Computed values

We ran GGA-PBEsol on K2GeBr6 in #87 and found that its bulk modulus B0 is 14 GPa.
We ran PET-OMAD-S (machine-learned potential) on AlTi4Mo5 in #123 and found that its mean atomic volume is 15 Å³ per atom.
When Y5ScZn6 in #71 is calculated with PET-MAD-S 1.6 (machine-learned potential) (remark: without LO-TO splitting), the highest phonon wavenumber at q = 0 (without LO–TO splitting) is 184 cm^-1.
We ran r²SCAN on ordered In0.25Al0.75P0.5Sb0.25As0.25 in #8 (+2% biaxial strain in the (100) plane) and found that its computed VBM–CBM gap is 1.1 eV.
When TiVCr2N4 in #47 is calculated with GGA-PBEsol (remark: doubtful), the mean atomic volume is 9 Å³ per atom.
When ordered In0.5Al0.5Te in #160 is calculated with TPSS, the formation enthalpy is -0.3 eV atom⁻¹.
We ran GGA-PBEsol on Co5Mo3 in P4/mmm (remark: doubtful: it relaxed to a cell whose proportions differ from the given one's by over 8%) and found that its electronic density of states near the Fermi level (within about 0.4 eV) is 1.158 states/eV per atom and its highest spin moment of any atom is 1.221 Bohr magnetons.
We ran LDA on Au2Al in #194 and found that its mean atomic volume is 16 Å³ per atom.
When FeIr4 in C2/m (-1% biaxial strain in the (001) plane) is calculated with PET-OMat-S (machine-learned potential), the mean atomic volume is 14 Å³ per atom.
When NbPt2Se4Te2 in #8 (+1% uniaxial strain along [010]) is calculated with r2SCAN+rVV10, the computed VBM–CBM gap is 0.0 eV.
When BaPbTa2O6 in #123 is calculated with r²SCAN, the formation enthalpy is -2.7 eV atom⁻¹.
When MnCo in P4/mmm is calculated with rSCAN (remark: not the ground state), the electronic density of states near the Fermi level (within about 0.2 eV) is 0.785 states/eV per atom, the average Fermi velocity is 3.707 10⁵ m/s, the spin polarisation in the vicinity of the Fermi level is -52.66 % and the highest spin moment of any atom is 3.336 Bohr magnetons.
We ran PBEsol+DMFT on FeRu4CoAl6 in #38 (remark: not the ground state) and found that its largest screened d-shell local moment in the paramagnetic phase is 1.589 Bohr magnetons, its largest instantaneous d-shell magnetic moment is 2.116 Bohr magnetons and its mass enhancement factor is 2.273.
We ran vdW-DF2 on Mo3VS8 in #187 (+1.5% biaxial strain in the (0001) plane, other dimensions held) and found that its electronic density of states near the Fermi level (within about 0.4 eV) is 0.161 states/eV per atom, its spin polarisation in the vicinity of the Fermi level is -16.18 %, its highest spin moment of any atom is 1.120 Bohr magnetons, its strain energy is 5.931 meV/atom and its mean in-plane stress σ∥ (positive = tensile) is 3.037 GPa.
We ran MEAM (force field) on CrFe3 in #166 and found that its Hill-averaged shear modulus GH is 85.52 GPa, its Young's modulus E in the Hill approximation is 222.0 GPa, its C11 is 312.3 GPa, its C12 is 124.7 GPa, its C13 is 108.2 GPa and its C33 is 339.6 GPa.
We ran r²SCAN on TiNbCo4Ag2 in #115 (remark: doubtful: the cells may be in different spin or electronic states, so their differences needn't come from the stated change) and found that its net spin moment is 0.1 μB/atom.